| Compound | Space group | System | Method | Remark | Result | lab value |
|---|---|---|---|---|---|---|
| ZnGa2S4(100) covered by CdCN2(01-12) | - | - | r2SCAN+rVV10 with HSE06 band edges | - | hole barrier from CdCN2 into ZnGa2S4 2.36 eV; electron barrier from ZnGa2S4 into CdCN2 2.38 eV | - |
| LaN(100) on a La2Hf2O7(110) substrate | - | - | r2SCAN+rVV10 | - | interfacial work of separation 1.22 J/m²; shortest film–substrate distance 2.11 angstrom; interfacial dipole energy -0.496 eV | - |
| hexagonal CdS(10-10) on a hexagonal CdSe(10-10) substrate | - | - | r2SCAN+rVV10 | - | interfacial work of separation 0.929 J/m²; shortest film–substrate distance 2.55 angstrom; interfacial dipole energy -0.123 eV | - |
| Pmmn Cu3Al(001) on Fm-3m RbI(100) | - | - | r2SCAN+rVV10 | this method failed a lab check: work of separation | interfacial work of separation 0.412 J/m² | - |
| L10 CuAu | P4/mmm | (110) surface | r2SCAN meta-GGA | - | E_vac − E_F 4.88 eV | - |
| PbBi2S4(001) covered by SiS2(010) | - | - | r2SCAN+rVV10 with HSE06 band edges | - | hole barrier from SiS2 into PbBi2S4 -0.826 eV; electron barrier from PbBi2S4 into SiS2 1.77 eV | - |
| Fm-3m CsF(100) on Pm-3m BaSnO3(100) | - | - | r2SCAN+rVV10 | - | interfacial work of separation 1.69 J/m²; shortest film–substrate distance 2.12 angstrom; interfacial dipole energy -2.50 eV | - |
| Fm-3m YH2(111) on Pbcn W2C(101) | - | - | r2SCAN+rVV10 | - | interfacial work of separation 2.92 J/m²; shortest film–substrate distance 1.82 angstrom; Φ(YH2) − Φ(W2C) -1.43 eV | - |
| WN(0001)/ZrMo2O8(20-1) | - | - | r2SCAN+rVV10 with HSE06 band edges | this method failed a lab check: a barrier's change between two metals on one substrate | n-type Schottky barrier height 0.515 eV; p-type Schottky barrier height 3.82 eV | - |
| Ge(100) on an orthorhombic BaTiO3(100) substrate | - | - | r2SCAN+rVV10 | - | interfacial work of separation 1.58 J/m²; shortest film–substrate distance 1.97 angstrom; interfacial dipole energy 0.371 eV | - |
| In/Si(100) | - | - | r2SCAN with HSE06 band edges | - | n-type Schottky barrier height 0.641 eV; p-type Schottky barrier height 0.478 eV | In on Si: Schottky barrier for electrons = 0.66 eV (n-type Si, electrochemically deposited polycrystalline metal, I-V) |
| tetragonal GeO2(100) covered by Sb2Te2Se(0001) | - | - | r2SCAN+rVV10 with HSE06 band edges | - | hole barrier from Sb2Te2Se into GeO2 4.10 eV; electron barrier from GeO2 into Sb2Te2Se 0.562 eV | - |
| Ba0.5Pb0.5Zr0.5Sn0.5O3/SrHfO3, (001) orientation, at the in-plane lattice constant of Ba0.5Pb0.5Zr0.5Sn0.5O3 | - | - | a dielectric-dependent hybrid + spin-orbit coupling | this method failed a lab check: barrier for electrons | electron barrier from Ba0.5Pb0.5Zr0.5Sn0.5O3 into SrHfO3 1.18 eV | - |
| Cr2AlC(0001) on a Cr5B3(112) substrate | - | - | r2SCAN+rVV10 | - | interfacial work of separation 5.71 J/m²; shortest film–substrate distance 1.99 angstrom; Φ(Cr2AlC) − Φ(Cr5B3) -0.277 eV | - |
| Cr2AlC(0001)/InSe(0001) (P-6m2), fit 2 | - | - | r2SCAN+rVV10 with HSE06 band edges | this method failed a lab check: a barrier's change between two metals on one substrate | n-type Schottky barrier height 0.594 eV; p-type Schottky barrier height 0.507 eV | - |
| Os3Hf/amorphous Al2O3 stack | - | - | r2SCAN meta-GGA | a learned potential made the glass; this method failed a lab check: effective work function on HfO₂ | eWF 4.01 eV | - |
| CaIn2P2 (calcium indium phosphide) | P6_3/mmc | (10-10) surface plane | r2SCAN+rVV10 | - | E_vac − E_F 3.48 eV | - |
| F-43m BeSe(110) on P4mm BaTiO3(100), fit 2 | - | - | r2SCAN+rVV10 with HSE06 band edges | - | hole barrier from BeSe into BaTiO3 1.96 eV; electron barrier from BaTiO3 into BeSe 2.01 eV | - |
| Pnma Cr3C(001) on Ibam Ba2ZnAs2(110) | - | - | r2SCAN+rVV10 | - | shortest film–substrate distance 2.37 angstrom; interfacial dipole energy 2.59 eV | - |
| Yb(111)/hexagonal BN(0001) | - | - | r2SCAN+rVV10 with HSE06 band edges | this method failed a lab check: a barrier's change between two metals on one substrate | n-type Schottky barrier height 1.07 eV; p-type Schottky barrier height 4.45 eV | - |
| P6/mmm CoSn(0001) on Fm-3m Pt(111), fit 2 | - | - | r2SCAN+rVV10 | - | interfacial work of separation 3.84 J/m²; shortest film–substrate distance 2.49 angstrom; Φ(CoSn) − Φ(Pt) -1.19 eV | - |
| P21/c La2Si2O7(001) on P42/mnm TiO2(101) | - | - | r2SCAN+rVV10 with HSE06 band edges | - | hole barrier from La2Si2O7 into TiO2 -0.827 eV; electron barrier from TiO2 into La2Si2O7 2.75 eV | - |
| P4/mmm K2PtCl4(111) on P4/nmm CaHBr(001) | - | - | r2SCAN+rVV10 | - | interfacial work of separation 0.152 J/m²; shortest film–substrate distance 3.22 angstrom; interfacial dipole energy -0.183 eV | - |
| P63/mmc Mg(0001) on P-6m2 LiPd(10-11) | - | - | r2SCAN+rVV10 | - | interfacial work of separation 2.05 J/m²; shortest film–substrate distance 2.60 angstrom; Φ(Mg) − Φ(LiPd) 0.140 eV | - |
| AlB2-type YSi2(10-10) on a RuAl(110) substrate | - | - | r2SCAN+rVV10 | - | interfacial work of separation 3.76 J/m²; shortest film–substrate distance 2.22 angstrom; Φ(YSi2) − Φ(RuAl) -0.161 eV | - |
| Pd3Ba on amorphous ZrO2 | - | - | r2SCAN meta-GGA | a learned potential made the glass | work function Φ of the detached electrode 2.36 eV; ideal work of separation with unrelaxed surfaces 1.62 J/m² | - |
| YP(100)/KLaTe2(01-12) | - | - | r2SCAN+rVV10 with HSE06 band edges | this method failed a lab check: a barrier's change between two metals on one substrate | n-type Schottky barrier height 0.129 eV; p-type Schottky barrier height 1.83 eV | - |
| BaTiO3/Ba0.5Pb0.5Sn0.25Ti0.75O3, (001) orientation, at the in-plane lattice constant of Ba0.5Pb0.5Sn0.25Ti0.75O3 | - | - | a dielectric-dependent hybrid + spin-orbit coupling | this method failed a lab check: barrier for electrons | electron barrier from BaTiO3 into Ba0.5Pb0.5Sn0.25Ti0.75O3 0.0418 eV | - |
| Mg3Ga2Se6 (magnesium gallium selenide) | R3 | (11-20) surface plane | r2SCAN meta-GGA | - | surface energy γ 0.42 J/m² | - |
| β-Al0.5In0.25Ga1.25O3/β-Ga2O3, (010) orientation, at the in-plane lattice constant of β-Al0.25In0.25Ga1.5O3 | - | - | a dielectric-dependent hybrid + spin-orbit coupling | - | electron barrier from β-Al0.5In0.25Ga1.25O3 into β-Ga2O3 -0.246 eV; computed bandgap of β-Al0.5In0.25Ga1.25O3 5.11 eV; computed bandgap of β-Ga2O3 4.92 eV | - |
| GaP(100) covered by NaAlF4(010) | - | - | r2SCAN+rVV10 with HSE06 band edges | - | hole barrier from NaAlF4 into GaP -5.47 eV; electron barrier from GaP into NaAlF4 1.61 eV | - |
| Fm-3m ThGe(100) on P-4m2 CdZnTe2(100) [zincblende (110)] | - | - | r2SCAN+rVV10 | - | shortest film–substrate distance 2.64 angstrom; interfacial dipole energy -0.699 eV | - |